Computed values

Within r2SCAN, the V$_{\mathrm{Al}}^{0}$ defect in AlSrSi$_{2}$ (No. 164) (32-atom supercell, referenced to the pure elements) is found to have a defect formation enthalpy ΔH$_{f}$ of 2.58 eV.
Within PBEsol, a neutral Sc vacancy (site 1 of 3) in Sc5S7 (C2/m) (36-atom cell, Sc-rich) is found to have a defect formation enthalpy ΔH$_{f}$ of 4.42 eV.
Within PBEsol, the Ga$_{\mathrm{Ta}}^{0}$ defect in TaGaO$_{4}$ (No. 30) (24-atom supercell, referenced to the pure elements) is found to have a defect formation enthalpy ΔH$_{f}$ of 7.74 eV.
Within PET-MAD-S 1.6 (machine-learned potential), a neutral Bi vacancy in Ba5Sn2Bi (I4/mcm) (32-atom cell, from the pure elements) is found to have a defect formation enthalpy ΔH$_{f}$ of 3.58 eV.
Within BEEF-vdW, the V$_{\mathrm{Au}}^{0}$ defect (5-fold site) in Zn$_{7}$Au$_{4}$Ca$_{3}$ (No. 2) (28-atom supercell, referenced to the pure elements) (remark: doubtful: it includes the strain energy of another functional's geometry) is found to have a defect formation enthalpy ΔH$_{f}$ of 1.56 eV.
Within PBEsol, the Se$_{\mathrm{i}}^{0}$ defect in TiGaCr$_{3}$Se$_{8}$ (No. 160) (26-atom supercell, referenced to the pure elements) is found to have a defect formation enthalpy ΔH$_{f}$ of 1.73 eV.
The V$_{\mathrm{Sr}}^{0}$ defect (9-fold site) in Sr$_{5}$Ge$_{2}$Sb (No. 69) (32-atom supercell, referenced to the pure elements) was studied in PBEsol, where its defect formation enthalpy ΔH$_{f}$ equals 1.82 eV.
Within SevenNet-l3i5 (machine-learned potential), the V$_{\mathrm{Co}}^{0}$ defect (site 2 of 2) in Co$_{6}$WNb (No. 187) (24-atom supercell, referenced to the pure elements) is found to have a defect formation enthalpy ΔH$_{f}$ of 1.54 eV.
Within PBEsol, the V$_{\mathrm{Ti}}^{0}$ defect in Al$_{2}$Pd$_{9}$Ti (No. 123) (48-atom supercell, referenced to the pure elements) (remark: doubtful) is found to have a defect formation enthalpy ΔH$_{f}$ of 4.42 eV.
A neutral S interstitial in Rb2Pt3S4 (Fmmm) (36-atom cell, from the pure elements) was studied in OFR2 (remark: doubtful: it includes the strain energy of another functional's geometry), where its defect formation enthalpy ΔH$_{f}$ equals 0.30 eV.
The S$_{\mathrm{Mn}}^{0}$ defect (6-fold site) in Mn$_{3}$Y$_{3}$S$_{8}$ (No. 166) (28-atom supercell, referenced to the pure elements) was studied in HSE06 (remark: not the ground state; doubtful: it includes the strain energy of another functional's geometry), where its defect formation enthalpy ΔH$_{f}$ equals 4.36 eV.
The V$_{\mathrm{H}}^{0}$ defect (site 3 of 5) in InNH$_{5}$OF$_{4}$ (No. 2) (24-atom supercell, referenced to the pure elements) was studied in PBEsol, where its defect formation enthalpy ΔH$_{f}$ equals 3.08 eV.
A neutral Zn-on-Ga antisite in MgAg3ZnGa (P21/m) (36-atom cell, from the pure elements) was studied in r2SCAN, where its defect formation enthalpy ΔH$_{f}$ equals 0.00 eV.
Within r2SCAN+SOC, the H$_{\mathrm{i}}^{0}$ defect in CuPdHf$_{4}$ (No. 123) (54-atom supercell, referenced to the pure elements) (remark: doubtful: it includes the strain energy of another functional's geometry) is found to have a defect formation enthalpy ΔH$_{f}$ of -0.75 eV.
Within HSE06, the Au$_{\mathrm{i}}^{0}$ defect in Au$_{7}$Ca (No. 225) (32-atom simulation cell, Ca-rich chemical potentials) (remark: doubtful: it includes the strain energy of another functional's geometry) is found to have a defect formation enthalpy ΔH$_{f}$ of 1.89 eV.
The V$_{\mathrm{Cd}}^{0}$ defect (next to 3 S and 1 Te) in Cd$_{3}$Mg$_{3}$S$_{4}$Te$_{2}$ (No. 156) (48-atom supercell, referenced to the pure elements) was studied in HSE06 (remark: doubtful: it includes the strain energy of another functional's geometry), where its defect formation enthalpy ΔH$_{f}$ equals 3.60 eV.